formula; system; functional; remark; result
subsurface interstitial F under the Mo(111) surface; 1.9 F atoms/nm², most stable site up to 2.15 Å deep; rev-vdW-DF2; -; "F height above the topmost atoms of the clean surface -2.37 Å; F–Mo nearest-neighbour distance 2.13 Å; Bader charge on F -0.81 e"
transition state for diffusion of F into the Si-terminated hexagonal MoSi2(10-11) surface; weakest-bound F_ads of 7 per cell (9.8 atoms nm⁻²), between its minimum-energy sites on the surface and in the first 2.15 Å below, coadsorbates staying on the surface; rev-vdW-DF2; "a whole plane shifted sideways, so it may depend on the slab's size; the saddle leads to a state with another adatom moved"; "F height above the topmost atoms of the clean surface -1.40 Å; F–Si nearest-neighbour distance 1.80 Å; minimum separation between this F and the remaining F adatoms 4.22 Å; Bader charge on F -0.93 e"